First-principles data

formula & space group & case & theory & result \\
\hline
tetragonal RhTi4Zn & P4/nmm, tetragonal & +1.5% axial strain in the [110] direction & vdW-DF3-opt2 & density of states within about 0.4 eV of the Fermi level 0.776 states/eV per atom \\
tetragonal MoTa6 & I4/mmm, tetragonal & under 1.5 GPa pressure & r2SCAN & lattice constant a 3.260 Å; lattice constant c 23.17 Å; density 15.94 g/cm³; mean distance to the nearest neighbour 2.821 Å; shortest distance from Ta to its first shell of neighbours 2.786 Å; longest distance from Ta to its first shell of neighbours 3.393 Å \\
tetragonal CuNi2PtRu4 & P4mm, tetragonal & - & PBEsol & lowest optical phonon at the zone centre (negative if imaginary) 73.78 cm⁻¹ \\
trigonal Hf3S4Te4V & P3m1, trigonal & +3.6% shear, axes [11-20] and [0001] & HSE06 & density of states within about 0.4 eV of the Fermi level 0.172 states/eV per atom; spin polarisation near the Fermi level 19.34 %; largest spin moment on one atom 1.945 μB \\
monoclinic As3La6P2Sb & Cm, monoclinic & - & PBEsol & density of states within about 0.4 eV of the Fermi level 0.224 states/eV per atom \\
orthorhombic Ge2Si2TiV & F222, orthorhombic & - & r2SCAN & volume 14.1 Å³/atom \\
triclinic C2H18CdN2O12S2 & P-1, triclinic & under 1 GPa pressure & rVV10 & electron effective mass 0.81 m_e \\
tetragonal CdCoLa2Mg & P4/mmm, tetragonal & - & r2SCAN & density 5.757 g/cm³; mean distance to the nearest neighbour 2.784 Å; lattice constant a 5.167 Å; lattice constant c 5.115 Å; mean distance from the Cd site to its 12 nearest neighbours 3.642 Å \\